DFT results

HSE gives diamond-cubic Si in Fd-3m (at 8 GPa) a calculated lowest direct band-gap energy E_dir of 3.375 eV. In the lab, Si (Fd-3m) at ambient pressure shows a smallest direct gap of 3.4 eV (300 K). GGA-PBEsol gives Ga4P3Sb in Amm2 an a-axis length of 3.961 Å, a cell parameter along the b axis of 7.940 Å, a lattice parameter c of 11.24 Å, a density of 4.638 g/cm³ and a mean nearest-neighbour distance of 2.390 Å.